Calculated properties

compound & case & method & remark & E$_{seg}$ (best site, relative to the matching site in bulk TiSi$_2$, negative if bound) [eV] \\
\hline
C substituting for Si at the (101) twin boundary in C54 TiSi2 & 1.24 solute atoms per nm², with a the shortest axis and c the longest & DFT (r2SCAN) & not checked against measurements & -1.58 \\